Task: estimate the PW6B95-D3(BJ) on a saddle from the learned potential OrbMol-v2 result for the gas-phase oxygen transfer Rh(hfac)(CO)2 + N2O → RhO(hfac)(CO)2 + N2 (hfac: hexafluoroacetylacetonate) (remark: not checked against measurements; DFT didn't confirm this saddle; a far lower saddle may exist).
Answer: electronic energy of the singlet transition state relative to the separated reactants 204.5 kJ/mol